Simulation summary

compound & method & remark & adsorption energy referenced to the free atom, for the incorporated or reconstructed state [eV] \\
\hline
a single Os adatom on monolayer MoSe2 & r2SCAN+rVV10 & this method missed its lab check on metal adatoms; one such structure, met by chance & -4.012 \\
a single W adatom on one layer of pseudomorphic Ru on Ta(110) & DFT (PBEsol) & the same calculation in r2SCAN+rVV10 missed its lab check on metal adatoms; the clean slab's structure differs between functionals; the added element's arrangement is assumed; one such structure, met by chance & -8.367 \\